DFT results

According to ωB97X-D3(BJ), gaseous WCl5(NH2) (name: amidopentachlorotungsten) has a largest Cl-W-N angle of 180 degrees.